First-principles data

r²SCAN run on monoclinic hafnium(IV) oxide, pair made of a S-for-O substitution and a N-for-O substitution, charge +1, on the O site with 3 Hf at 2.04 to 2.14 Å (remark: such values missed their lab check, which had only other elements; the frozen core may make Hf's shifts 10 to 20% too large) finished: Hf 4f EB(defective) − EB(pristine) in the initial-state picture for an atom 2.0 Å from the defect centre = 0.05 eV, initial-state Hf 4f ΔBE referenced to the defect-free host (1 atom, distance to defect center 2.7 Å, algebraic minimum over 2 nonequivalent sites at that distance) = 0.05 eV, initial-state Hf 4f core-level shift (CLS, binding-energy scale) from pristine bulk for one atom in the shell 2.7 Å from the defect center, higher in value of the shell's 2 site classes = 0.24 eV, Hf 4f EB(defective) − EB(pristine) in the initial-state picture for an atom 2.9 Å from the defect centre = 0.08 eV, Hf 4f EB(defective) − EB(pristine) in the initial-state picture for an atom 3.4 Å from the defect centre = 0.43 eV, Hf 4f EB(defective) − EB(pristine) in the initial-state picture for an atom 5.4 Å from the defect centre = 0.38 eV